HSE06+D3(BJ) gives Ga substituting for Zn (site 1 of 2) in Zn2In2S5 (space group R3m) (1 in 8) a calculated widest DOS gap near the Fermi level E_F of 0.415 eV and a calculated energy of the lowest unoccupied state relative to the highest occupied state of 0.000 eV. Experiment gives undoped Zn2In2S5 (IIIa, R3m) a band gap of 2.65 eV (77 K, direct, E perpendicular to c, reflection).

sX-LDA gives the O_{i}^0 defect in Hf3Se8Ti (space group R-3m, No. 166) (24 atoms per supercell) a calculated widest DOS gap near the Fermi level E_F of 0.509 eV and a calculated energy of the lowest unoccupied state relative to the highest occupied state of 0.509 eV.

PBE0-1/3 gives the Au_{Cu} defect (site 2 of 2) in CZTS (Cu2ZnSnS4) (space group I-4, No. 82) (substitution level 1/8) (remark: doubtful) a calculated widest DOS gap near the Fermi level E_F of 2.518 eV.

r²SCAN gives Cs2SiZn (space group Cmcm, No. 63) a calculated widest DOS gap near the Fermi level E_F of 0.784 eV and a calculated energy of the lowest unoccupied state relative to the highest occupied state of 0.784 eV.

LDA predicts that MgS2Se2Zn3 (space group P3m1, No. 156) has a calculated widest DOS gap near the Fermi level E_F of 1.170 eV and a calculated energy of the lowest unoccupied state relative to the highest occupied state of 1.170 eV.

HSEsol gives the V_{O}^0 defect in AsKO6Se (space group P312, No. 149) (27 atoms per supercell) a calculated widest DOS gap near the Fermi level E_F of 3.795 eV and a calculated energy of the lowest unoccupied state relative to the highest occupied state of 3.795 eV.

TASK predicts that the V_{Ba}^0 defect (6-fold site) in Ba2Mg2OSb2 (space group P6_3/mmc, No. 194) (42 atoms per supercell) (remark: doubtful: the moment doesn't fit the electron count, so bands are partly filled on this k-mesh) has a calculated widest DOS gap near the Fermi level E_F of 1.807 eV and a calculated energy of the lowest unoccupied state relative to the highest occupied state of 0.000 eV.

GGA-PBEsol gives the Ga_{Zn} defect in N4Ta2Zn (space group I4_1/amd, No. 141) (substitution level 1/4) a calculated widest DOS gap near the Fermi level E_F of 0.283 eV and a calculated energy of the lowest unoccupied state relative to the highest occupied state of 0.000 eV.

HSE predicts that an isolated sheet of F8MgO2V2 has a calculated widest DOS gap near the Fermi level E_F of 5.452 eV and a calculated energy of the lowest unoccupied state relative to the highest occupied state of 5.452 eV.

HSE gives Te substituting for Sb (site 4 of 4) in In3Al3As2Sb4 (space group Cm) (12.5% Te) a calculated widest DOS gap near the Fermi level E_F of 0.469 eV and a calculated energy of the lowest unoccupied state relative to the highest occupied state of 0.000 eV.

CAM-B3LYP predicts that Cd3HgS3Se (space group Amm2) has a calculated widest DOS gap near the Fermi level E_F of 3.846 eV and a calculated energy of the lowest unoccupied state relative to the highest occupied state of 3.846 eV.

HSE gives Pb substituting for Au in Au3NbTe4 (space group P-43m) (1 in 12) a calculated widest DOS gap near the Fermi level E_F of 1.050 eV and a calculated energy of the lowest unoccupied state relative to the highest occupied state of 0.000 eV.

HSE predicts that the Sn_{Ni} defect in ilmenite-type nickel titanate (Sn doping level: 25%) (remark: not the ground state) has a calculated widest DOS gap near the Fermi level E_F of 2.421 eV, a calculated energy of the lowest unoccupied state relative to the highest occupied state of 2.421 eV, a total spin moment per cell of 6 μB and a max. atomic spin moment m_s of 1.755 μB.

HSE gives the V_{As}^0 defect in As2Au3K3 (space group R-3m, No. 166) (32 atoms per supercell) a calculated widest DOS gap near the Fermi level E_F of 1.469 eV and a calculated energy of the lowest unoccupied state relative to the highest occupied state of 0.000 eV.

HSE predicts that K2LiSb (space group Cmcm, No. 63) has a calculated widest DOS gap near the Fermi level E_F of 1.364 eV and a calculated energy of the lowest unoccupied state relative to the highest occupied state of 1.364 eV.

HSE gives Sb substituting for S (site 3 of 3) in Cu2HgSiS4 (space group Pmn21) (1 in 16) a calculated widest DOS gap near the Fermi level E_F of 0.806 eV, a calculated energy of the lowest unoccupied state relative to the highest occupied state of 0.806 eV, a total spin moment per cell of 1 μB and a max. atomic spin moment m_s of 0.224 μB.